r2SCAN+rVV10 run on BeCN2 in P21/c, (001) surface finished: surface energy γ = 0.46 J/m2
r2SCAN+rVV10 run on half-Heusler TiIrAs finished: net spin moment = 0.00 Bohr magnetons per atom
r2SCAN meta-GGA run on BaLaCu3 in R-3m, (0001) surface finished: E_vac − EF = 2.64 eV
r2SCAN meta-GGA run on Ac₃Pd₂As₂ in R3̄m finished: average volume per atom = 29.5 Å³ per atom